- orthorhombic HfSc3Ir2 (Fmm2): DFT-PBEsol elastic Debye temperature 193.2 K
- tetragonal Ra4SrO5 (I4/m): DFT-PBEsol elastic Debye temperature 243.0 K
- Ga4Al2N3P3 (C222): DFT-PBEsol elastic Debye temperature 520.7 K
- orthorhombic HfTaV2C4 (Cmmm): DFT-PBEsol elastic Debye temperature 684.1 K